[r²SCAN] W (space group Pm-3n), Na on W's site, the lowest of the inequivalent sites (remark: not checked against measurements): Na defect formation energy (reference: elemental bulk Na) = 4.33 eV
[r²SCAN] Ta4N5 (space group I4/m), Ga on Ta's site, rich limits set by the pure elements or spontaneous vacancies, ignoring other compounds (remark: not checked against measurements): dissolution energy of Ga from bulk Ga (Ta-rich) = 2.92 eV, dissolution energy of Ga from bulk Ga (N-rich) = 0.96 eV
[PBEsol on r2SCAN geometries] tantalum nitride (space group P-62m), nitrogen-site palladium (PdN), element-rich limits at μ_i = μ_i(pure element) or where a vacancy formation energy reaches zero, other compounds neglected (remark: not checked against measurements; may not be converged with the cell's size): dissolution energy of Pd from bulk Pd (Ta-rich) = 5.24 eV, dissolution energy of Pd from bulk Pd (N-rich) = 7.93 eV
[PBEsol on r2SCAN geometries] Mo3Al (space group Pm-3n), molybdenum-site scandium (ScMo), element-rich limits at μ_i = μ_i(pure element) or where a vacancy formation energy reaches zero, other compounds neglected (remark: not checked against measurements): dissolution energy of Sc from bulk Sc (Mo-rich) = 0.49 eV, dissolution energy of Sc from bulk Sc (Al-rich) = 0.17 eV
[optB86b-vdW on r2SCAN geometries] rhodium silicide (space group Pnma), silicon-site manganese (MnSi), element-rich limits at μ_i = μ_i(pure element) or where a vacancy formation energy reaches zero, other compounds neglected (remark: not checked against measurements): dissolution energy of Mn from bulk Mn (Rh-rich) = 0.87 eV, dissolution energy of Mn from bulk Mn (Si-rich) = 2.44 eV
[optB86b-vdW on r2SCAN geometries] Ti2AlN (space group P63/mmc), Au on N's site (remark: not checked against measurements): Au impurity formation energy, referenced to bulk Au and N2 = 9.08 eV
[r2SCAN+rVV10 on rescaled r2SCAN geometries] MoN (space group Pnma), C trapped at a vacancy of Mo, C next to 1 N, host N displaced off the lattice sites, including the vacancy's formation, C taken from CH4 with release of H2, removed Mo referred to the pure element (remark: not checked against measurements; the defect's cell may have distorted, which slightly raises its energy): dissolution energy neglecting zero-point vibrations = 4.92 eV, dissolution energy with r2SCAN zero-point correction = 4.38 eV
[optB86b-vdW on r2SCAN geometries] rhodium aluminide (space group Pm-3m), aluminum-site gold (AuAl) (remark: not checked against measurements): solution energy of Au relative to bulk Au and bulk Al = 2.29 eV